First-principles data

DFT-PBEsol run on hafnium indium carbide MAX phase [P63/mmc, hexagonal] finished: shear modulus = 100 GPa, Young's modulus = 243 GPa
hybrid DFT (HSE06) run on Sr2CdWO6 [P21/c, monoclinic] finished: computed band gap = 4.69 eV
r²SCAN+rVV10 run on TiGeO4 [Cmmm, orthorhombic] finished: depth of the self-trapped hole's level = 0.81 eV, hole self-trapping energy = 0.05 eV
r²SCANh run on Ni8TiSn7(BO3)16 [R-3, rhombohedral] finished: band gap by r2SCANh = 3.80 eV
HSE06 with spin-orbit coupling where it matters, at 300 K run on CdIn2GeN4 [I-42m] finished: density-of-states mass of the holes in HSE06 = 1.13 mₑ
DFT (r2SCAN) run on Mg2CdSe3 [Cc] finished: density = 4.08 g/cm³, energy above competing phases = 4 meV/atom, cohesive energy = 3.25 eV/atom
DFT (r2SCAN) run on Sc2GeO5 [C2/c] finished: magnetic moment = 0.00 μB per atom
an optimally tuned hybrid (PBE-based) run on KSnAs [P63mc, hexagonal] finished: tuned share of exact exchange at short range = 27.0 %, spread of the Wannier function that it's tuned on = 5.66 Å²
DFT-PBEsol run on Y3Cu4Si4 [Immm, orthorhombic] finished: volume = 16.3 Å³ per atom
DFT (r2SCAN) run on Ba2SrWO6 [C2/m, monoclinic], species: O2 finished: energy to give off O2 = 8.67 eV per molecule, mass that the first step gives off as O2 = 7.5 %
the RPA on formation and cohesion (on r²SCAN's orbitals) run on Tm4Ga3Si [Pmm2, orthorhombic] finished: formation energy by the RPA = -0.74 eV per atom
r²SCAN+rVV10 run on CeScSb [I4/mmm, tetragonal] finished: density = 6.09 g/cm³, energy above competing phases = -28 meV/atom, cohesive energy = 4.75 eV/atom, states at Fermi level = 0.66 per eV per atom